First-principles data

At the r²SCAN level, Cs2SnF6 (cesium hexafluorostannate(IV)) in P-3m1 shows a ρ of 4.78 g/cc, an E_hull (compound itself excluded from the hull) of -66 meV/atom and a cohesive energy of 4.12 eV per atom.

At the r²SCAN level, the (0001) surface of Ni2Si3 in P63/mmc (remark: on (0001), with the saddle 0.04 eV below the gas) shows a H2O dissociation barrier starting from the gas-phase molecule at the r2SCAN level of 0.00 eV.

According to r²SCAN, Ba2Cu2HfS5 in C2/m has an electronic dielectric permittivity εel (r2SCAN meta-GGA) of 7.22.

According to r2SCAN+rVV10, Ag2CdSnSe3S in Cm has an E_form of -0.39 eV per atom.

According to r²SCAN, TiTe7Se8O32 in P1 has an electronic dielectric permittivity εel (r2SCAN meta-GGA) of 4.17.

According to r²SCAN, Ca2Pd9Ge3 in C2/c has a modulus of rigidity of 33 GPa and an E-modulus of 92 GPa.

As measured, CoSi (P213) has a formation enthalpy of -100.8 kJ/mol (298 K). At the r²SCAN level, ε-cobalt monosilicide (treated as non-magnetic) shows an E_form of -0.48 eV per atom.

At the r²SCAN level, the (101) surface of ZrMnSi2 in Immm shows a r2SCAN-calculated energy of nondissociative adsorption of H2 of -0.25 eV.